Simulation summary

crystal; system; theory; remark; effective CN of Y; mean Y bond length [Å]; effective CN of Hf; mean Hf bond length [Å]; effective CN of Zr; mean Zr bond length [Å]
Y-doped tetragonal (P42/nmc) Hf0.5Zr0.5O2 with Y on 6.25% of cation sites and compensating vacancies on 1.56% of O sites; lattice-matched to the polar phase's (001) plane under +3% biaxial strain, own minimum-energy orientation, cation disorder from a single Hf15Zr15Y2O63 SQS; r2SCAN+rVV10; the tetragonal cell is distorted, and is tetragonal only on average; 7.3; 2.341; 6.1; 2.119; 6.0; 2.123